Calculated properties

1. amorphous InGaZnO4 of low density (5.24 g/cm³), In atom (bonded to 6 O; 3.26 Å from the defect) at an O vacancy (charge +2; the missing O was bonded to 2 Ga and 1 Zn; nearest metals Zn at 2.3 Å, Ga at 2.5 Å, Ga at 2.7 Å, In at 3.3 Å and Ga at 3.8 Å): r²SCAN (remark: not checked against measurements; a learned potential made the glass; includes a lasting rearrangement of the glass; without the cell's charged background, about 0.2 eV higher per unit of positive charge; with the core hole its sign may differ) initial-state ΔBE(In 1s) vs. the In mean in the defect-free film -0.22 eV, In 1s binding energy shift in the initial-state approximation, relative to the same atom without the defect 0.18 eV